First-principles data

At the DFT (PBEsol) level, Heusler VMn2Al(1 1 0) surface (Fm-3m, #225) (8.1 Å thick film) (remark: doubtful) shows a density of states N(E) averaged over approximately E_F ± 0.2 eV of 0.901 states/eV per atom, a spin polarisation near the Fermi level of -35.50 % and a maximum spin magnetic moment on a single atom of 2.365 μ_B.
At the DFT (PBE) level, trigonal CaV2As2(11-20) surface (P-3m1, #164) (3.9 Å thick film) (remark: doubtful: the gap is so narrow that the bands may be crossed or inverted) shows a theoretical band gap of 0.04 eV.
At the DFT (r2SCAN) level, a neutral Hf vacancy (site 2 of 3) in monoclinic Hf2CN (C2/m, #12) (24-atom simulation cell, with respect to the elemental phases) (remark: doubtful: it includes the strain energy of another functional's geometry) shows a formation energy of 6.26 eV.
According to DFT (PBEsol), orthorhombic PtNiGe2(1 0 0) surface (Pmn21, #31) (3.6 Å thick film) has a workfunction of 4.96 eV.